Computed values

Cs2LiScI6 (Fm-3m)
functional: an optimally tuned hybrid with spin-orbit coupling
calculated bandgap energy: 4.44 eV

PbSnO2 (#7)
functional: r²SCAN+rVV10
calculated bandgap energy: 1.87 eV

U4Ru7Si6 (#229)
functional: GGA-PBE
calculated bandgap energy: 0.00 eV

Cu3NbTe2Se2 (#35)
functional: HSE
calculated bandgap energy: 1.65 eV

LuThN2 (I41/amd)
functional: r²SCAN
calculated bandgap energy: 0.00 eV

Si2O3Br2 (#5)
functional: HSE
calculated bandgap energy: 6.27 eV

KBaBiCl6 (P-31c)
functional: HSE
calculated bandgap energy: 4.87 eV

(C4H8O2)(Cl2) (#12)
functional: HSE06+D3
calculated bandgap energy: 3.79 eV

Ta3W4Al (#139)
functional: GGA-PBE
calculated bandgap energy: 0.00 eV

cesium hexachlorotantalate (CsTaCl6) (#216), start: r²SCAN
functional: GW (G0W0@r²SCAN)
calculated bandgap energy: 5.62 eV

KBa2Ta3O10 (#38)
functional: HSE
calculated bandgap energy: 3.21 eV
measured: KBa2Ta3O10 (phase not stated): band gap 3.5 eV (powder)

Ac2MgVO6 (R-3)
functional: r²SCAN+U
calculated bandgap energy: 1.20 eV

cubic rubidium cadmium chloride
functional: HSE
calculated bandgap energy: 3.20 eV

CsCl2 (#139)
functional: r²SCAN
calculated bandgap energy: 2.68 eV

Na2C2O4(CO3) (#11)
functional: r²SCAN
calculated bandgap energy: 4.02 eV

CsY(SO4)2 (P-3)
functional: HSE
calculated bandgap energy: 7.38 eV

Ba4OTe3 (P4/nmm)
functional: r²SCAN
calculated bandgap energy: 2.09 eV

LaNiBi2 (#129)
functional: r²SCAN
calculated bandgap energy: 0.00 eV

Sm3BiN (#221)
functional: r²SCAN
remark: 4f levels left out
calculated bandgap energy: 0.00 eV

ordered Cd0.5Zn0.5Te (#122)
functional: HSE
calculated bandgap energy: 1.81 eV

HgCdSiTe4 (#82)
functional: HSE
calculated bandgap energy: 1.35 eV

Rb2TeS2 (Imm2)
functional: HSE
calculated bandgap energy: 1.73 eV

TlH2SI (#51)
functional: HSE
calculated bandgap energy: 2.87 eV

Cs2SiS3 (#12)
functional: HSE
calculated bandgap energy: 4.06 eV